Computed values

We ran TASK on AgInTeS (I212121) and found that its calculated Eg^dir − Eg (TASK) is 0.00 eV.
We ran r2SCAN+rVV10 on ScCuBaS₃ (Cmcm) and found that its bulk modulus B is 68 GPa.